Within r²SCAN, Rh₅MnSc₂B₂ (space group P4/mbm) is found to have a perceptual lightness L* of 77, a CIELAB a* (+ red, − green) of 2, a CIE b* of 7 and a C* of 7. Au₃AgPd₄ (space group P2/m) was studied in r²SCAN, where its perceptual lightness L* equals 82, its CIELAB a* (+ red, − green) equals 0.00, its CIE b* equals 5 and its C* equals 5. Within r²SCAN, AgPd₁₂Ti₃ (space group P4/mmm) is found to have a perceptual lightness L* of 84, a CIELAB a* (+ red, − green) of 2, a CIE b* of 1 and a C* of 3. La₄SiSeS₂ (space group P2/m) was studied in r²SCAN+rVV10, where its perceptual lightness L* equals 58, its CIELAB a* (+ red, − green) equals 4, its CIE b* equals 2 and its C* equals 5. Within r²SCAN+rVV10, Co₂SeS₃ (space group P3̄m1) is found to have a perceptual lightness L* of 75, a CIELAB a* (+ red, − green) of 0.00, a CIE b* of 1 and a C* of 1. Within r²SCAN, Au₂YSrGe₂ (space group P3̄m1) is found to have a perceptual lightness L* of 76, a CIELAB a* (+ red, − green) of -4, a CIE b* of 16 and a C* of 17. ScZrFeIr (space group F-43m) was studied in r²SCAN, where its perceptual lightness L* equals 76, its CIELAB a* (+ red, − green) equals 0.00, its CIE b* equals 1 and its C* equals 1. Sr3YB24 (space group Pmmm) was studied in r²SCAN, where its perceptual lightness L* equals 56, its CIELAB a* (+ red, − green) equals -2, its CIE b* equals -8 and its C* equals 9. Mn₄Zn₃YO₁₂ (space group Im3̄) was studied in r²SCAN+U, where its perceptual lightness L* equals 57, its CIELAB a* (+ red, − green) equals -1, its CIE b* equals 8 and its C* equals 8. Within r²SCAN, SnCuTi₄N₂ (space group P6̄m2) is found to have a perceptual lightness L* of 78, a CIELAB a* (+ red, − green) of -3, a CIE b* of 2 and a C* of 4. PuSc₃S₄ (space group R3̄m) was studied in r²SCAN, where its perceptual lightness L* equals 79, its CIELAB a* (+ red, − green) equals -1, its CIE b* equals 26 and its C* equals 26. Within r²SCAN, Rh₃Fr₂O₄ (space group Fmmm) is found to have a perceptual lightness L* of 57, a CIELAB a* (+ red, − green) of 15, a CIE b* of 38 and a C* of 41. MgAg₂TeS₄ (space group Imma) was studied in r²SCAN, where its perceptual lightness L* equals 76, its CIELAB a* (+ red, − green) equals -1, its CIE b* equals -6 and its C* equals 6. Within r²SCAN, AlMgBa (space group Pnma) is found to have a perceptual lightness L* of 78, a CIELAB a* (+ red, − green) of 1, a CIE b* of -4 and a C* of 4. Within r²SCAN, GaTi₃N (space group P4/mbm) is found to have a perceptual lightness L* of 77, a CIELAB a* (+ red, − green) of 2, a CIE b* of 4 and a C* of 4. NbTa₂Te₆ (space group C2/m) was studied in r²SCAN+rVV10, where its perceptual lightness L* equals 69, its CIELAB a* (+ red, − green) equals 1, its CIE b* equals 2 and its C* equals 2.